Computed values

Crystal & Symmetry & Method & Remark & E_f [eV/atom] \\
\hline
Cd4SSeTe2 & I-42m & DFT-r2SCAN & - & -0.65 \\
rhombohedral InGa4PBi4 & R3m & DFT-HSE06 & - & -0.03 \\
Mn2Ga2Ge & P-3m1 & DFT-HSE06 & doubtful & 0.02 \\
tetragonal B2CTe & I-42d & DFT (LDA) & - & 0.44 \\
orthorhombic NbRuNiCu & Pmmm & SCAN & - & -0.18 \\
rhombohedral K3RbSeTe & R3m & mBEEF & - & -1.22 \\
tetragonal La4ZnIn & P4/mmm & DFT-HSE06 & doubtful: it includes the strain energy of another functional's geometry & -0.28 \\
tetragonal Mg2Mn2SeTe3 & P-4m2 & DFT-r2SCAN & not the ground state & -0.89 \\